First-principles data

With DFT-r2SCAN, we obtain for Al on C's site in 4H-SiC in P63mc (4H polytype, hexagonal (h) C site, charge -1) an on-site force constant of Al (softest direction) of 24.3 eV/Å², an on-site force constant of Al (intermediate direction) of 25.4 eV/Å² and an on-site force constant of Al (stiffest direction) of 25.4 eV/Å².